crystal  space group  system  functional  remark  result
TeS2  #5  2D sheet, layer count 4  LDA  -  E_vac − E_VBM 5.7 eV
ZrTiNi2Ge4  #99  point defect Bi_Ge (site 1 of 3), 1 out of 16  BEEF-vdW  doubtful: it includes the strain energy of another functional's geometry  substitution energy 1.5 eV